Computed values

ZnO, substitutional Pb impurity at the Zn site (Pb_{Zn}), net spin 1 μB at charge +1 and 0 μB at charge 0 by HISS + one-dimensional multiphonon theory with HSE06 coupling (remark: near or past the s-wave limit, so it only shows fast capture; such values missed their lab check badly, and real capture can be far faster) -> σn (direct multiphonon, 300 K, q = +1) 8.2e-14 cm²
GaN, P–Ga complex (P_{N}–Ga_{i}), net spin 0 μB at charge +3 and 1 μB at charge +2, in a metastable form at charge +3 by HSE06 + one-dimensional multiphonon theory (remark: one charge is never the lowest (negative U); the repulsion is overstated; depends on where the coupling is taken; such values missed their lab check badly, and real capture can be far faster) -> direct non-radiative multiphonon capture cross-section for holes at 300 K, defect initially in charge state +2 6.2e-23 cm², direct non-radiative multiphonon capture cross-section for holes at 450 K, defect initially in charge state +2 1.2e-21 cm², hole capture coefficient Cp at 300 K by direct multiphonon capture, initial charge state +2 6.3e-16 cm³/s, activation energy of the hole capture cross section near 300 K for charge state +2 0.19 eV
alpha-Al2O3 (space group R-3c, no. 167), W interstitial (W_{i}), net spin 1 μB at charge +1 and 0 μB at charge 0 by HSE06 + one-dimensional multiphonon theory (remark: other routes probably dominate; depends on where the coupling is taken; such values missed their lab check badly, and real capture can be far faster) -> σn (direct multiphonon, 300 K, q = +1) 8.7e-17 cm², σn (direct multiphonon, 150 K, q = +1) 1.5e-16 cm², σn (direct multiphonon, 450 K, q = +1) 7.5e-17 cm², direct multiphonon rate coefficient for electron capture at T = 300 K into the defect with initial charge q = +1 1.6e-09 cm³/s, Ea of the electron capture cross section around 300 K, defect initially in charge state +1 -0.01 eV
rutile SnO2 (space group P42/mnm), In on Sn's site, net spin 1 μB at charge 0 and 0 μB at charge -1 by DD-r2SCAN + one-dimensional multiphonon theory with HSE06 coupling (remark: from an extrapolated curve; near or past the s-wave limit, so it only shows fast capture; such values missed their lab check badly, and real capture can be far faster) -> direct non-radiative multiphonon capture cross-section for holes at 300 K, defect initially in charge state -1 1.7e-12 cm²
wurtzite BeO (space group P6_3mc, no. 186), substitutional B impurity at the Be site (B_{Be}), net spin 0 μB at charge +1 and 1 μB at charge 0 by HSE06 + one-dimensional multiphonon theory (remark: one charge is never the lowest (negative U); one vibration describes it poorly; from an extrapolated curve; other routes probably dominate; such values missed their lab check badly, and real capture can be far faster) -> σn (direct multiphonon, 300 K, q = +1) 3.7e-19 cm², σn (direct multiphonon, 150 K, q = +1) 6.9e-20 cm², σn (direct multiphonon, 450 K, q = +1) 5.1e-18 cm², direct multiphonon rate coefficient for electron capture at T = 300 K into the defect with initial charge q = +1 5.7e-12 cm³/s, Ea of the electron capture cross section around 300 K, defect initially in charge state +1 0.15 eV
4H-SiC, vacancy–H complex (v_{C}–H_{i}), on the hexagonal site of C, net spin 1 μB at charge +2 and 0 μB at charge +1, in a metastable form at charge +1 by HISS + one-dimensional multiphonon theory with HSE06 coupling (remark: one charge is never the lowest (negative U); other routes probably dominate; such values missed their lab check badly, and real capture can be far faster) -> direct non-radiative multiphonon capture cross-section for holes at 300 K, defect initially in charge state +1 1.1e-20 cm²
ferroelectric orthorhombic HfO2, substitutional C impurity at the O site (C_{O}), on the O site with 4 Hf neighbours at a mean 2.18 Å, net spin 0 μB at charge +6 and 1 μB at charge +5, in a metastable form at charge +6 by HISS + one-dimensional multiphonon theory with HSE06 coupling (remark: it has rearranged away from the named sites; one charge is never the lowest (negative U); an unsure charge correction; a lower structure may be missing; the repulsion is overstated; such values missed their lab check badly, and real capture can be far faster) -> direct non-radiative multiphonon capture cross-section for holes at 300 K, defect initially in charge state +5 2.2e-22 cm²
ZnTe, missing Zn atom (v_{Zn}), net spin 0 μB at charge 0 and 1 μB at charge -1 by HISS + one-dimensional multiphonon theory with HSE06 coupling (remark: the spin is unsure; one vibration describes it poorly; from an extrapolated curve; other routes probably dominate; such values missed their lab check badly, and real capture can be far faster) -> direct non-radiative multiphonon capture cross-section for holes at 300 K, defect initially in charge state -1 2e-16 cm²
alpha-quartz SiO2, Zr–O complex (Zr_{Si}–O_{i}), net spin 1 μB at charge -1 and 0 μB at charge -2, in a metastable form at charge -1 by HSE06 + one-dimensional multiphonon theory (remark: from an extrapolated curve; other routes probably dominate; such values missed their lab check badly, and real capture can be far faster) -> direct non-radiative multiphonon capture cross-section for holes at 300 K, defect initially in charge state -2 1.8e-21 cm², direct non-radiative multiphonon capture cross-section for holes at 150 K, defect initially in charge state -2 6.3e-22 cm², direct non-radiative multiphonon capture cross-section for holes at 450 K, defect initially in charge state -2 8.9e-21 cm², hole capture coefficient Cp at 300 K by direct multiphonon capture, initial charge state -2 1e-14 cm³/s, activation energy of the hole capture cross section near 300 K for charge state -2 0.08 eV
AlN, substitutional Os impurity at the Al site (Os_{Al}), net spin 1 μB at charge 0 and 2 μB at charge -1 by HISS + one-dimensional multiphonon theory with HSE06 coupling (remark: such values missed their lab check badly, and real capture can be far faster) -> σn (direct multiphonon, 300 K, q = 0) 1.2e-22 cm²
hexagonal La2O3 (space group P-3m1), Sr on La's site, net spin 1 μB at charge 0 and 0 μB at charge -1 by HSE06 + one-dimensional multiphonon theory (remark: the same atoms are lower as another defect; the host also self-traps holes; from an extrapolated curve; other routes probably dominate; such values missed their lab check badly, and real capture can be far faster) -> direct non-radiative multiphonon capture cross-section for holes at 300 K, defect initially in charge state -1 1e-15 cm², direct non-radiative multiphonon capture cross-section for holes at 150 K, defect initially in charge state -1 7.7e-16 cm², direct non-radiative multiphonon capture cross-section for holes at 450 K, defect initially in charge state -1 1.1e-15 cm², hole capture coefficient Cp at 300 K by direct multiphonon capture, initial charge state -1 7.9e-09 cm³/s, activation energy of the hole capture cross section near 300 K for charge state -1 0.01 eV
rutile TiO2 (space group P42/mnm), Co on Ti's site, net spin 3 μB at charge +2 and 2 μB at charge +1 by DD-r2SCAN + one-dimensional multiphonon theory with HSE06 coupling (remark: the same atoms are lower as another defect; one charge is never the lowest (negative U); the carrier changes its orbital on the way; depends on the cell's size; the host also self-traps holes; from an extrapolated curve; such values missed their lab check badly, and real capture can be far faster) -> direct non-radiative multiphonon capture cross-section for holes at 300 K, defect initially in charge state +1 3e-15 cm²